Relaxed structures from a DFT study of Re on Mo's site at the 1/2⟨111⟩ 71° mixed dislocation in Mo (Im-3m)

They can include metastable forms and reference structures, such as a clean host or a free molecule. Learned potentials proposed many of the starting structures, and made any amorphous part.

The defect in the dipole's cell (Mo608Re), relaxed in PBEsol with the first 417 atoms held:
609
Lattice="37.2058 0 -0.4518 1.2365 31.0146 0.4354 0 0 8.1315" pbc="T T T"
Mo 36.503 13.11 -0.17
Mo 25.064 1.937 -0.149
Mo 32.927 1.933 -0.083
Mo 28.993 4.07 -0.117
Mo 36.82 4.25 -0.085
Mo 21.181 4.267 -0.144
Mo 25.13 6.333 -0.12
Mo 32.86 6.316 -0.112
Mo 17.371 6.608 -0.111
Mo 28.992 8.49 -0.117
Mo 36.648 8.634 -0.127
Mo 21.357 8.67 -0.1
Mo 32.789 10.741 -0.128
Mo 25.204 10.775 -0.101
Mo 21.506 13.174 -0.055
Mo 13.905 9.036 0.001
Mo 17.725 11.089 -0.047
Mo 14.124 13.567 0.037
Mo 17.855 15.637 0.018
Mo 10.41 11.468 0.111
Mo 10.399 15.875 0.106
Mo 6.924 9.01 0.228
Mo 6.688 13.537 0.182
Mo 2.95 15.581 0.2
Mo 22.271 30.952 0.219
Mo 3.434 6.584 0.337
Mo 3.089 11.046 0.273
Mo 3.693 2.279 0.429
Mo 7.634 4.643 0.438
Mo 38.205 30.953 0.424
Mo 7.77 0.3 0.521
Mo 15.705 0.194 0.643
Mo 11.747 2.535 0.604
Mo 19.779 2.158 0.719
Mo 15.888 4.507 0.737
Mo 11.963 6.821 0.708
Mo 27.685 1.873 0.775
Mo 35.569 2.031 0.842
Mo 31.592 4.093 0.797
Mo 23.794 4.17 0.767
Mo 27.705 6.286 0.785
Mo 35.445 6.386 0.794
Mo 19.969 6.503 0.786
Mo 31.546 8.502 0.784
Mo 23.896 8.584 0.795
Mo 16.336 8.886 0.841
Mo 27.727 10.72 0.792
Mo 35.31 10.815 0.764
Mo 20.198 10.967 0.831
Mo 16.582 13.432 0.902
Mo 5.072 28.987 0.946
Mo 9.275 9.206 1.041
Mo 12.848 11.391 0.952
Mo 9.16 13.642 1.036
Mo 12.898 15.846 0.98
Mo 16.654 17.957 0.961
Mo 9.136 18.08 1.014
Mo 5.331 20.204 1.024
Mo 12.914 20.298 0.997
Mo 16.745 22.435 0.993
Mo 9.094 22.517 1.004
Mo 5.196 24.632 0.994
Mo 12.935 24.733 1.003
Mo 16.847 26.849 1.021
Mo 9.049 26.926 0.991
Mo 12.955 29.146 1.013
Mo 5.542 11.198 1.137
Mo 5.418 15.718 1.07
Mo 20.862 28.861 1.069
Mo 6.079 6.699 1.244
Mo 1.978 8.735 1.219
Mo 1.771 13.242 1.159
Mo 2.253 4.361 1.279
Mo 2.436 0.066 1.365
Mo 6.379 2.417 1.367
Mo 10.411 0.344 1.469
Mo 10.405 4.759 1.465
Mo 18.37 0.067 1.57
Mo 22.428 2.039 1.639
Mo 14.434 2.425 1.569
Mo 30.302 1.872 1.702
Mo 26.396 4.1 1.68
Mo 34.199 4.157 1.712
Mo 18.549 4.379 1.656
Mo 30.28 6.28 1.691
Mo 22.553 6.41 1.687
Mo 14.726 6.717 1.691
Mo 26.442 8.519 1.693
Mo 34.1 8.553 1.686
Mo 18.83 8.77 1.719
Mo 30.258 10.707 1.687
Mo 22.694 10.862 1.719
Mo 15.277 11.234 1.798
Mo 19.039 13.299 1.776
Mo 11.562 9.219 1.891
Mo 11.65 13.653 1.893
Mo 7.902 15.827 1.942
Mo 15.384 15.757 1.855
Mo 11.649 18.09 1.903
Mo 15.437 20.244 1.889
Mo 7.852 20.278 1.916
Mo 3.993 22.384 1.915
Mo 11.648 22.529 1.905
Mo 7.78 24.703 1.9
Mo 15.511 24.686 1.909
Mo 3.821 26.769 1.873
Mo 11.648 26.949 1.905
Mo 7.714 29.086 1.871
Mo 15.577 29.082 1.937
Mo 7.973 11.368 1.982
Mo 4.231 13.387 2.03
Mo 4.138 17.908 1.959
Mo 0.83 6.478 2.149
Mo 4.482 8.855 2.097
Mo 0.609 10.919 2.105
Mo 1.02 2.149 2.216
Mo 4.919 4.491 2.198
Mo 8.834 6.815 2.218
Mo 35.532 30.827 2.206
Mo 5.109 0.192 2.293
Mo 9.07 2.532 2.331
Mo 13.05 0.301 2.416
Mo 17.114 2.289 2.507
Mo 13.177 4.653 2.495
Mo 36.503 13.11 2.54
Mo 25.064 1.937 2.562
Mo 32.927 1.933 2.628
Mo 28.993 4.07 2.593
Mo 36.82 4.25 2.625
Mo 21.181 4.267 2.567
Mo 25.13 6.333 2.59
Mo 32.86 6.316 2.599
Mo 17.371 6.608 2.6
Mo 28.992 8.49 2.594
Mo 36.648 8.634 2.584
Mo 21.357 8.67 2.61
Mo 32.789 10.741 2.583
Mo 25.204 10.775 2.61
Mo 13.905 9.036 2.712
Mo 17.725 11.089 2.663
Mo 21.506 13.174 2.656
Mo 14.124 13.567 2.748
Mo 17.855 15.637 2.729
Mo 2.414 28.87 2.735
Mo 10.41 11.467 2.822
Mo 10.399 15.875 2.816
Mo 6.629 18.014 2.839
Mo 14.158 18.044 2.789
Mo 2.826 20.1 2.846
Mo 17.947 20.157 2.78
Mo 10.383 20.311 2.812
Mo 6.541 22.465 2.813
Mo 14.199 22.5 2.805
Mo 2.604 24.541 2.802
Mo 18.088 24.609 2.811
Mo 10.36 24.739 2.807
Mo 6.441 26.862 2.786
Mo 14.244 26.919 2.819
Mo 10.339 29.147 2.796
Mo 6.924 9.01 2.939
Mo 6.688 13.537 2.893
Mo 2.95 15.581 2.911
Mo 18.212 28.98 2.86
Mo 22.271 30.952 2.93
Mo 3.434 6.584 3.047
Mo 3.089 11.046 2.983
Mo 3.693 2.279 3.139
Mo 7.634 4.643 3.148
Mo 38.205 30.953 3.135
Mo 7.77 0.3 3.232
Mo 11.747 2.535 3.315
Mo 15.705 0.194 3.353
Mo 19.779 2.158 3.43
Mo 15.888 4.507 3.448
Mo 11.963 6.821 3.419
Mo 27.685 1.873 3.485
Mo 31.592 4.093 3.508
Mo 23.794 4.17 3.477
Mo 27.705 6.286 3.495
Mo 35.445 6.386 3.505
Mo 19.969 6.503 3.497
Mo 31.546 8.502 3.495
Mo 23.896 8.584 3.505
Mo 27.727 10.72 3.502
Mo 35.31 10.815 3.475
Mo 20.198 10.967 3.542
Mo 35.569 2.031 3.553
Mo 16.336 8.886 3.552
Mo 16.582 13.432 3.612
Mo 12.848 11.391 3.662
Mo 9.16 13.642 3.746
Mo 12.898 15.846 3.691
Mo 16.654 17.957 3.672
Mo 9.136 18.08 3.725
Mo 5.331 20.204 3.735
Mo 12.914 20.298 3.707
Mo 16.745 22.435 3.704
Mo 9.094 22.517 3.714
Mo 5.196 24.632 3.704
Mo 12.935 24.733 3.714
Mo 16.847 26.849 3.732
Mo 9.049 26.926 3.701
Mo 5.072 28.987 3.657
Mo 12.955 29.146 3.724
Mo 9.274 9.205 3.752
Mo 5.542 11.198 3.848
Mo 5.418 15.718 3.78
Mo 20.862 28.861 3.78
Mo 1.978 8.735 3.929
Mo 1.771 13.242 3.869
Mo 2.253 4.361 3.99
Mo 6.079 6.699 3.954
Mo 2.436 0.066 4.075
Mo 6.379 2.417 4.078
Mo 10.411 0.344 4.179
Mo 10.405 4.759 4.176
Mo 18.37 0.067 4.28
Mo 22.428 2.039 4.349
Mo 14.434 2.425 4.279
Mo 30.302 1.872 4.413
Mo 26.396 4.1 4.39
Mo 34.199 4.157 4.423
Mo 18.549 4.379 4.367
Mo 30.28 6.28 4.402
Mo 22.553 6.41 4.398
Mo 14.726 6.717 4.402
Mo 26.442 8.519 4.404
Mo 34.1 8.553 4.396
Mo 18.83 8.77 4.429
Mo 30.258 10.707 4.397
Mo 22.694 10.862 4.429
Mo 15.277 11.234 4.509
Mo 19.039 13.299 4.487
Mo 11.562 9.219 4.602
Mo 11.65 13.653 4.603
Mo 15.384 15.757 4.565
Mo 11.649 18.09 4.613
Mo 15.437 20.244 4.6
Mo 7.852 20.278 4.627
Mo 3.993 22.384 4.626
Mo 11.648 22.529 4.616
Mo 7.78 24.703 4.61
Mo 15.511 24.686 4.619
Mo 3.821 26.769 4.584
Mo 11.648 26.949 4.616
Mo 7.714 29.086 4.581
Mo 15.577 29.082 4.647
Mo 7.973 11.368 4.693
Mo 4.231 13.387 4.741
Mo 7.902 15.827 4.653
Mo 4.138 17.908 4.669
Mo 4.482 8.855 4.808
Mo 0.609 10.919 4.816
Mo 1.02 2.149 4.926
Mo 4.919 4.491 4.909
Mo 0.83 6.478 4.86
Mo 8.834 6.815 4.928
Mo 35.532 30.827 4.917
Mo 5.109 0.192 5.004
Mo 9.07 2.532 5.041
Mo 13.05 0.301 5.126
Mo 17.114 2.289 5.218
Mo 13.177 4.653 5.205
Mo 25.064 1.937 5.272
Mo 32.927 1.933 5.338
Mo 28.993 4.07 5.304
Mo 36.82 4.25 5.336
Mo 21.181 4.267 5.277
Mo 25.13 6.333 5.301
Mo 32.86 6.316 5.309
Mo 17.371 6.608 5.31
Mo 28.992 8.49 5.304
Mo 36.648 8.634 5.294
Mo 21.357 8.67 5.321
Mo 32.788 10.741 5.293
Mo 25.204 10.775 5.32
Mo 36.503 13.11 5.251
Mo 13.905 9.036 5.422
Mo 17.725 11.089 5.374
Mo 21.506 13.174 5.366
Mo 17.855 15.637 5.439
Mo 2.414 28.87 5.445
Mo 10.41 11.467 5.532
Mo 14.124 13.567 5.459
Mo 10.399 15.875 5.527
Mo 14.158 18.044 5.5
Mo 17.947 20.157 5.49
Mo 10.383 20.311 5.522
Mo 6.541 22.465 5.524
Mo 14.199 22.5 5.516
Mo 2.604 24.541 5.512
Mo 18.088 24.609 5.522
Mo 10.36 24.739 5.518
Mo 6.441 26.862 5.497
Mo 14.244 26.919 5.529
Mo 10.339 29.147 5.507
Mo 6.924 9.01 5.649
Mo 6.688 13.537 5.603
Mo 2.95 15.581 5.621
Mo 6.629 18.014 5.55
Mo 2.826 20.1 5.556
Mo 18.212 28.98 5.57
Mo 22.271 30.952 5.64
Mo 3.089 11.046 5.694
Mo 3.693 2.279 5.85
Mo 3.434 6.584 5.758
Mo 38.205 30.953 5.845
Mo 7.77 0.3 5.942
Mo 7.634 4.642 5.859
Mo 11.747 2.535 6.025
Mo 15.705 0.194 6.064
Mo 19.779 2.158 6.14
Mo 11.963 6.821 6.129
Mo 27.685 1.873 6.196
Mo 31.592 4.093 6.218
Mo 23.794 4.17 6.188
Mo 15.888 4.507 6.158
Mo 27.705 6.286 6.206
Mo 35.445 6.386 6.215
Mo 19.969 6.503 6.207
Mo 31.546 8.502 6.205
Mo 23.896 8.584 6.216
Mo 27.727 10.72 6.213
Mo 35.31 10.815 6.185
Mo 35.569 2.031 6.263
Mo 16.336 8.886 6.262
Mo 20.198 10.967 6.252
Mo 16.582 13.432 6.323
Mo 12.848 11.39 6.373
Mo 12.898 15.846 6.401
Mo 16.654 17.957 6.382
Mo 9.136 18.08 6.435
Mo 5.331 20.204 6.445
Mo 12.914 20.298 6.418
Mo 16.745 22.435 6.415
Mo 9.094 22.517 6.425
Mo 5.196 24.632 6.415
Mo 12.935 24.733 6.424
Mo 16.847 26.849 6.442
Mo 9.049 26.926 6.412
Mo 5.072 28.987 6.367
Mo 12.955 29.146 6.434
Mo 9.274 9.206 6.463
Mo 9.16 13.642 6.457
Mo 5.418 15.718 6.491
Mo 20.862 28.861 6.49
Mo 1.978 8.735 6.64
Mo 5.542 11.198 6.558
Mo 1.771 13.242 6.58
Mo 2.253 4.361 6.7
Mo 6.079 6.699 6.665
Mo 2.436 0.066 6.786
Mo 6.379 2.417 6.789
Mo 10.411 0.344 6.89
Mo 10.405 4.758 6.887
Mo 18.37 0.067 6.991
Mo 14.434 2.425 6.99
Mo 30.302 1.872 7.124
Mo 22.428 2.039 7.06
Mo 26.396 4.1 7.101
Mo 34.199 4.157 7.134
Mo 18.549 4.379 7.078
Mo 30.28 6.28 7.113
Mo 22.553 6.41 7.109
Mo 14.726 6.717 7.113
Mo 26.442 8.519 7.115
Mo 34.1 8.553 7.107
Mo 18.83 8.77 7.14
Mo 30.258 10.707 7.108
Mo 22.694 10.862 7.14
Mo 15.277 11.234 7.22
Mo 19.039 13.299 7.198
Mo 11.562 9.219 7.313
Mo 11.65 13.653 7.314
Mo 15.384 15.757 7.276
Mo 11.649 18.09 7.324
Mo 15.437 20.244 7.311
Mo 7.852 20.278 7.338
Mo 3.993 22.384 7.337
Mo 11.648 22.529 7.327
Mo 7.78 24.703 7.321
Mo 15.511 24.686 7.33
Mo 3.821 26.769 7.295
Mo 11.648 26.949 7.327
Mo 7.714 29.086 7.292
Mo 7.973 11.368 7.404
Mo 7.902 15.827 7.364
Mo 4.138 17.908 7.38
Mo 15.577 29.082 7.358
Mo 4.482 8.855 7.519
Mo 0.609 10.919 7.527
Mo 4.231 13.387 7.452
Mo 1.02 2.149 7.637
Mo 4.919 4.491 7.62
Mo 0.83 6.478 7.571
Mo 8.834 6.815 7.639
Mo 35.532 30.827 7.627
Mo 5.109 0.192 7.715
Mo 13.05 0.301 7.837
Mo 9.07 2.532 7.752
Mo 17.114 2.289 7.929
Mo 13.177 4.653 7.916
Mo 14.158 18.044 8.211
Mo 17.947 20.157 8.201
Mo 10.383 20.311 8.233
Mo 6.541 22.465 8.235
Mo 14.199 22.5 8.227
Mo 2.604 24.541 8.223
Mo 18.088 24.609 8.233
Mo 10.36 24.739 8.229
Mo 6.441 26.862 8.208
Mo 14.244 26.919 8.24
Mo 2.414 28.87 8.156
Mo 10.339 29.147 8.218
Mo 6.629 18.014 8.261
Mo 2.826 20.1 8.267
Mo 18.212 28.98 8.281
Mo 32.739 15.194 -0.154
Mo 28.992 12.929 -0.114
Mo 25.255 15.259 -0.068
Mo 21.601 17.719 0.011
Mo 25.358 19.781 -0.014
Mo 21.808 22.249 0.069
Mo 25.919 24.299 0.097
Mo 22.094 26.64 0.132
Mo 26.21 28.59 0.221
Mo 30.244 26.256 0.328
Mo 30.23 30.674 0.321
Mo 34.264 28.604 0.423
Mo 34.569 24.322 0.548
Mo 35.221 15.303 0.718
Mo 35.096 19.824 0.651
Mo 31.353 21.839 0.748
Mo 31.505 12.94 0.774
Mo 23.987 13.062 0.827
Mo 27.742 15.171 0.807
Mo 31.48 17.38 0.75
Mo 27.789 19.628 0.833
Mo 20.32 15.509 0.894
Mo 24.057 17.584 0.885
Mo 24.301 22.131 0.942
Mo 20.442 20.051 0.957
Mo 1.456 22.283 1.022
Mo 20.673 24.516 1.001
Mo 1.184 26.658 0.961
Mo 1.664 17.777 1.082
Mo 28.722 24.178 1.083
Mo 24.757 26.509 1.052
Mo 24.937 30.823 1.146
Mo 28.897 28.479 1.188
Mo 32.872 30.72 1.269
Mo 33.014 26.381 1.356
Mo 36.95 28.741 1.361
Mo 37.55 19.974 1.516
Mo 37.209 24.435 1.453
Mo 37.691 15.438 1.588
Mo 33.951 17.487 1.606
Mo 33.713 22.013 1.563
Mo 26.483 12.974 1.709
Mo 34.011 13.006 1.66
Mo 30.241 15.146 1.682
Mo 30.229 19.556 1.672
Mo 22.785 15.38 1.769
Mo 26.512 17.444 1.751
Mo 19.134 17.844 1.843
Mo 22.914 19.928 1.833
Mo 26.734 21.978 1.772
Mo 19.283 22.349 1.888
Mo 23.272 24.411 1.897
Mo 19.461 26.752 1.932
Mo 27.471 26.359 2.01
Mo 23.53 28.728 1.992
Mo 27.591 30.715 2.085
Mo 31.573 28.487 2.171
Mo 31.82 24.205 2.291
Mo 35.725 26.53 2.303
Mo 36.156 22.165 2.403
Mo 36.409 17.634 2.469
Mo 32.663 19.66 2.514
Mo 28.992 12.929 2.596
Mo 32.738 15.195 2.556
Mo 25.257 15.261 2.643
Mo 28.989 17.368 2.603
Mo 29.07 21.792 2.604
Mo 21.601 17.719 2.722
Mo 25.362 19.782 2.696
Mo 21.809 22.249 2.779
Mo 25.925 24.299 2.806
Mo 22.094 26.639 2.842
Mo 26.211 28.587 2.932
Mo 30.242 26.258 3.04
Mo 30.23 30.674 3.032
Mo 34.264 28.604 3.134
Mo 34.567 24.321 3.257
Mo 35.221 15.303 3.429
Mo 35.094 19.824 3.362
Mo 31.505 12.94 3.485
Mo 23.987 13.062 3.537
Mo 27.743 15.171 3.519
Mo 31.479 17.382 3.46
Mo 27.789 19.626 3.543
Mo 31.354 21.819 3.464
Mo 20.32 15.509 3.604
Mo 24.057 17.584 3.597
Mo 24.305 22.131 3.65
Mo 20.442 20.052 3.667
Mo 1.457 22.283 3.733
Mo 20.672 24.516 3.712
Mo 1.183 26.657 3.672
Mo 1.664 17.777 3.793
Mo 28.693 24.19 3.801
Mo 24.758 26.508 3.763
Mo 28.897 28.479 3.898
Mo 24.937 30.823 3.857
Mo 32.872 30.72 3.979
Mo 33.012 26.378 4.065
Mo 36.95 28.741 4.071
Mo 37.549 19.974 4.226
Mo 37.209 24.435 4.163
Mo 37.69 15.438 4.299
Mo 33.951 17.487 4.315
Mo 33.709 22.013 4.274
Mo 26.483 12.975 4.42
Mo 34.011 13.006 4.37
Mo 30.241 15.146 4.391
Mo 30.226 19.555 4.385
Mo 22.785 15.381 4.48
Mo 26.517 17.451 4.461
Mo 22.913 19.928 4.543
Mo 26.73 21.976 4.488
Mo 19.135 17.844 4.553
Mo 19.283 22.349 4.598
Mo 23.272 24.411 4.607
Mo 19.461 26.752 4.642
Mo 27.476 26.355 4.723
Mo 23.53 28.728 4.703
Mo 27.592 30.715 4.795
Mo 31.574 28.487 4.882
Mo 31.82 24.203 5.001
Mo 35.726 26.53 5.013
Mo 36.157 22.164 5.113
Mo 36.408 17.634 5.179
Mo 32.662 19.658 5.229
Mo 28.992 12.928 5.307
Mo 32.738 15.195 5.266
Mo 28.992 17.366 5.316
Mo 29.063 21.787 5.323
Mo 25.256 15.261 5.353
Mo 21.601 17.719 5.432
Mo 25.359 19.782 5.408
Mo 21.809 22.249 5.489
Mo 25.921 24.299 5.518
Mo 22.094 26.639 5.553
Mo 26.212 28.587 5.643
Mo 30.23 30.674 5.742
Mo 30.243 26.255 5.75
Mo 34.264 28.604 5.844
Mo 34.569 24.322 5.967
Mo 35.222 15.302 6.139
Mo 35.094 19.824 6.073
Mo 31.505 12.94 6.195
Mo 23.987 13.061 6.247
Mo 27.743 15.172 6.228
Mo 31.483 17.375 6.171
Mo 31.346 21.823 6.182
Mo 20.32 15.509 6.315
Mo 24.058 17.585 6.306
Mo 27.788 19.625 6.257
Mo 20.441 20.052 6.377
Mo 24.294 22.131 6.36
Mo 1.456 22.283 6.443
Mo 20.672 24.516 6.422
Mo 1.183 26.657 6.382
Mo 1.664 17.777 6.503
Mo 28.7 24.174 6.523
Mo 24.759 26.508 6.473
Mo 28.898 28.479 6.61
Mo 24.937 30.823 6.567
Mo 32.872 30.72 6.69
Mo 33.015 26.381 6.775
Mo 36.95 28.741 6.781
Mo 37.55 19.974 6.937
Mo 37.209 24.435 6.874
Mo 37.69 15.438 7.009
Mo 33.951 17.486 7.027
Mo 33.709 22.013 6.982
Mo 26.483 12.974 7.13
Mo 34.011 13.006 7.08
Mo 30.242 15.145 7.102
Mo 30.228 19.551 7.095
Mo 22.785 15.381 7.19
Mo 26.516 17.45 7.172
Mo 26.716 21.98 7.196
Mo 19.135 17.844 7.264
Mo 22.911 19.928 7.254
Mo 19.284 22.349 7.309
Mo 23.27 24.412 7.319
Mo 27.477 26.352 7.434
Mo 19.461 26.752 7.353
Mo 23.53 28.728 7.413
Mo 27.592 30.715 7.506
Mo 31.573 28.488 7.592
Mo 31.838 24.213 7.706
Mo 35.726 26.53 7.724
Mo 36.157 22.165 7.823
Mo 36.409 17.634 7.89
Mo 32.663 19.66 7.938
Mo 28.99 17.366 8.026
Re 29.053 21.771 8.028
